Calculated properties

PBE0-D3(BJ) on r2SCAN+rVV10 geometries run on Ta2O5 with an amorphous structure, reaction Ta-O + H2O → Ta-OH + H-O of one molecule with one Ta-O bond, one bond chosen for product stability, 1.92 Å long, coordination 6 O at the attacked Ta and 2 Ta at the leaving O, angle at that O 143° (remark: barely checked against measurements; a learned potential made the glass; probably about 0.2 eV too low, to judge by coupled cluster on molecules; the search is unsure in glasses with a metal; the attacked bond doesn't fully break) finished: ΔE‡ (relative to the separated gas molecule and glass) = 0.39 eV
RPBE//rev-vdW-DF2 run on Al(acac)Cl2* → AlCl2* + acac* on the Al/Co-terminated CoAl(110) surface, acac: acetylacetonate finished: transition-state energy relative to the gas-phase reactant = 0.97 eV
BEEF-vdW on rescaled rev-vdW-DF2 geometries run on interstitial O in the subsurface of Si-terminated tetragonal WSi2(112), adsorbate density 4.8 O nm⁻² (4/cell), lowest-energy position of the weakest-bound atom for depths from 2.15 to 4.3 Å, remaining adsorbates on the surface (remark: the same calculation in rev-vdW-DF2 missed its lab check on pure metals) finished: energy relative to adsorbed O = 4.38 eV
r²SCAN run on 4H-SiC (P63mc) with N on 0.781% of the C sites (3.8×10²⁰ cm⁻³), periodic array of neutral dopants, site beside 4 Si (hexagonal), at the undoped r2SCAN lattice, site symmetry 3m, no spin-orbit coupling (remark: not checked against measurements; another form is close in energy, and other methods may prefer it) finished: Fermi level position above the conduction band edge of the undoped host in the rigid-band approximation (RBA) at the same electron count = 0.212 eV, rigid-band density of states at the Fermi level of the undoped host at the same electron concentration = 4e+21 per eV per cm³
r2SCAN + T-matrix and Boltzmann transport run on InP, substitutional Hf impurity at the In site (Hf_In), q = +1, n_def = 1 × 10²⁰ cm⁻³, no scattering by free carriers (remark: this method missed its lab check on dopants that give free carriers) finished: lattice thermal conductivity at 300 K with defect scattering from the mass difference only = 35.1 W m-1 K-1
RPBE on r2SCAN geometries run on Al3Sc (#221), substitutional Li impurity at the Al site (Li_Al) (remark: not checked against measurements) finished: E_sol(Li), μ_Li = E_bulk(Li), μ_Al = E_bulk(Al) = 0.22 eV
PBEsol ΔSCF on r2SCAN+rVV10 geometries run on bare W(110) slab, surface W atom (bonded to 10 W, and to N of the adsorbate; 0.1 Å above the adsorbate-free surface's top heavy atom; one of 2 alike) beside reacted Hf(NMe2)4 (split into C8H23HfN4 (on W) and H (on W)), surface coverage 0.88 nm⁻² (remark: its lab check passed, but had no case like this; other products may be lower) finished: W 4f7/2 core-level binding energy (CLBE, Fermi-level reference, aligned to one measured peak) = 31.18 eV, W 4f7/2 binding energy shift relative to the substrate peak = -0.21 eV
GGA-PBEsol run on Au, substitutional W impurity (W_Au) finished: local magnetic moment on the solute atom = 0.0 Bohr magnetons, change in total magnetic moment due to the defect = 0.0 Bohr magnetons